Computed values

## reaction Ti(N(CH3)2)3(NH2)(Cp)* → Ti(N(CH3)2)3(Cp)* + NH2* on N/Ti-terminated TiN(100)
rev-vdW-DF2 results
remark: this method missed its lab check
reaction barrier measured from the adsorbed reactant: 0.74 eV

## amorphous Ga-Zn oxide (Ga:Zn = 1:1), Zn atom (bonded to 4 O; 3.74 Å from the defect) at an O vacancy holding one H (charge -1; as H on metal; the missing O was bonded to 2 Ga and 2 Zn; nearest metals Ga at 1.3 Å, Zn at 1.8 Å, Zn at 2.1 Å, Zn at 3.2 Å and Zn at 3.4 Å)
r2SCAN meta-GGA results
remark: not checked against measurements; a learned potential made the glass; metals trap two of the electrons, and in HSE06 such forms are almost never as stable as charge +1; without the cell's charged background, about 0.2 eV higher per unit of positive charge; with the core hole its sign may differ
initial-state Zn 1s core-level binding energy shift relative to the Zn average in the defect-free film: -0.06 eV
Zn 1s binding energy shift in the initial-state approximation, relative to the same atom without the defect: -0.03 eV